{"formula": "the aqueous oxidation of the Ge-Si bond of GeH(SiH3)2-SiH3 (a cluster model of SiGe) by H2O2 with HCl", "case": "3 further explicit waters, etchant at 1 mol/L, its parts already together, one-step oxidation", "xc": "r²SCAN-D4/SMD//B3LYP-D4", "remark": "this method missed its lab check; another saddle is lower in this method; ωB97M-V's barriers for Ge and SiGe are far above those from measured etch rates", "Gibbs energy barrier at 25 °C (largest rise from the reactants or any minimum reached first) [kJ/mol]": 93.5, "log10 of the Eyring rate per bond in s⁻¹ (25 °C, 1 mol/L of preassociated etchant)": -3.6}
{"formula": "cubic Y2O3", "sg": "Ia-3", "case": "Hf on Y's site next to interstitial H, charge 0, C1 symmetry, local vibrational mode: the 2nd highest of 3", "xc": "RPBE at r²SCAN's lattice", "harmonic wavenumber [cm-1]": 1081}
{"formula": "nitrided SiO₂ film on the polar 4H-SiC surfaces", "case": "O vacancy (charge 0; 1.5 Å into the amorphous SiO2 from the interface at the C face (000-1) of 4H-SiC; nearest its centre are Si at 1.4 Å, Si at 1.5 Å and O at 2.4 Å) in a stack", "xc": "PBEsol on HSE06 geometries", "remark": "atoms' shifts narrowly missed their lab check; one small model of the interface", "initial-state Si 2p binding-energy shift caused by the defect (one atom 1.4 Å from the defect's centre) [eV]": -0.13, "initial-state Si 2p binding-energy shift caused by the defect (one atom 1.5 Å from the defect's centre) [eV]": -0.17, "initial-state O 1s binding-energy shift caused by the defect (mean over 2 atoms 2.4 Å from the defect's centre) [eV]": 0.04, "initial-state O 1s binding-energy shift caused by the defect (one atom 2.5 Å from the defect's centre) [eV]": -0.02, "initial-state C 1s binding-energy shift caused by the defect (one atom 2.7 Å from the defect's centre) [eV]": -0.06, "initial-state O 1s binding-energy shift caused by the defect (one atom 2.7 Å from the defect's centre) [eV]": -0.08}
{"formula": "a regular Si-Si bond with added 2 Cl near the interface of nitrided SiO2 on Si(001)", "case": "1.2 Å into the Si from interface 1", "xc": "r2SCAN meta-GGA", "remark": "one site in one model; one charge is only metastable; includes a wider rearrangement of the stack; the defect moves or rebonds away from this site; the same calculation in HSE06 missed its lab check", "transition level above valence band of Si (+2/0) [eV]": -0.29}
{"formula": "CH₂CH₂I adsorbed on O-precovered Mo(110) with 10.7 O atoms per nm²", "case": "1.12 nm² cell", "xc": "r²SCAN+rVV10//rev-vdW-DF2", "remark": "the same calculation in rev-vdW-DF2 missed its lab check on clean surfaces; the layer rearranges into a higher form than its reference, and a lower one may exist; the layer has a lower arrangement that the search missed", "formation energy (against CH4(g), HI(g) and H2(g)) [eV]": 0.89}
{"formula": "iron-doped wurtzite GaN (8.33% of cation sites)", "case": "stress-free, one quasi-random Ga44Fe4N48 cell, lowest unconstrained path found for polarization reversal in 48 formula units", "xc": "r²SCAN+rVV10", "volume per cation site (at the transition state) [Å³]": 23.24, "c/a ratio (at the transition state)": 1.640, "theoretical band gap (at the transition state) [eV]": 1.46}
{"formula": "a-InGaZnO (In:Ga:Zn = 1:1:2) with one O atom replaced by Cl", "case": "at an O site originally bonded to Zn at 1.94 Å, Zn at 2.00 Å, In at 2.12 Å, Ga at 2.14 Å", "xc": "r2SCAN meta-GGA", "remark": "a learned potential made the glass; not checked against measurements; one site in one model; includes a lasting rearrangement of the glass", "reaction energy of filling the O vacancy (negative if favourable) (from ½Cl2, charge 0 when empty and +1 when filled, Fermi level at the conduction band minimum) [eV]": -2.45, "reaction energy of filling the O vacancy (negative if favourable) (from ½Cl2, charge +2 when empty and +1 when filled, Fermi level at the conduction band minimum) [eV]": -3.11}
{"formula": "atomic H adsorbed on Si-terminated MnP-type RhSi(011) (axes b < a < c) precovered with 12.6 Si per nm²", "case": "1.58 nm² cell", "xc": "rev-vdW-DF2", "remark": "this method missed its lab check on clean surfaces; the search may have missed a lower arrangement of the layer", "formation energy (against H2(g)) [eV]": -0.35, "change in adsorption energy from the clean surface (positive if weaker) [eV]": -0.06}
{"formula": "amorphous In-Ga-Zn oxide (In:Ga:Zn = 5:1:6)", "case": "O atom (bonded to 2 In and 1 Ga; to 3 In without the defect; 3.32 Å from the defect) at interstitial H (charge +1; as a hydroxyl; nearest metals Zn at 2.4 Å, Zn at 2.4 Å, In at 2.6 Å, Ga at 2.7 Å and In at 2.9 Å)", "xc": "LAK on r²SCAN geometries", "remark": "such values missed their lab check; a learned potential made the glass", "quadrupole coupling C_Q of ¹⁷O [MHz]": 4.37}
{"formula": "hydroxylated hexagonal La₂O₃(0001) surface with 10.0 OH/nm²", "case": "band of the La-O stretch of O bonded to Hf and three La (mixed with the La-O stretch of OH bonded to three La; the lower in wavenumber of 2 such; one mode per cell) at the reacting site after the step O-H* + O-HfCl3* → (O)2HfCl2* + HCl (earlier: HfCl4 binds at O-H and loses Cl as HCl), 1.2 nm² cell", "xc": "DFT (PBEsol)", "remark": "such values missed their lab check in r2SCAN+rVV10; one of several forms of this termination; the product may have lower forms; less sure, as it couples to atoms that were held", "harmonic wavenumber [cm-1]": 297}
{"formula": "dissociation of adsorbed TaI₅ into adsorbed TaI₄ and I on the H-covered, Al-terminated Al₃Ta(110) surface (17.2 H nm⁻²)", "case": "1.4 nm² cell", "xc": "rev-vdW-DF2", "remark": "this method missed its lab check on clean surfaces' barriers; the surface itself rearranges; it may split as it lands; the search may have missed a lower arrangement of the layer; may include a further rebuilding of the surface", "activation barrier from the adsorbed reactant [eV]": 0.04}
{"formula": "In vacancy near the interface of Al₂O₃ on In-terminated InP(001)", "case": "6.5 Å into the InP from interface 1, the upper cation-terminated (001) face of InP against Al2O3, at a site bonded to 4 P", "xc": "HISS", "remark": "one site in one model; the defect moves or rebonds away from this site; the same calculation in HSE06 missed its lab check", "effective correlation energy U (charge -1) [eV]": -0.74, "effective correlation energy U (charge -2) [eV]": 0.48}